First-principles data

Se substituting for O in bixbyite indium sesquioxide (spin magnetic moments of 1 and 0 μB in charge states +3 and +2, respectively, metastable in charge state +3) was studied in HSE06 (remark: it has rearranged away from the named sites; one charge is never the lowest (negative U); such values missed their lab check), where its reorganisation energy λ for q = +3, starting at the q = +2 equilibrium geometry equals 0.64 eV, its Huang-Rhys parameter for charge state +3, from the relaxed geometry of charge state +2 equals 23, its effective phonon frequency ħΩ for charge state +3 in the +3/+2 configuration coordinate diagram equals 21 meV, its reorganisation energy λ for q = +2, starting at the q = +3 equilibrium geometry equals 0.97 eV, its Huang-Rhys parameter for charge state +2, from the relaxed geometry of charge state +3 equals 30 and its effective phonon frequency ħΩ for charge state +2 in the +3/+2 configuration coordinate diagram equals 27 meV.